crystal	functional	remark	migration barrier of the pair of substitutional Pd and a vacancy on Ir sites (along [1-10]) [eV]	migration barrier of the pair of substitutional Pd and a vacancy on Ir sites (along [33-2]) [eV]
Pd diffusion along the Σ11 (113)[1-10] symmetric tilt grain boundary in fcc Ir	r²SCAN	this method missed its lab check	1.45	2.50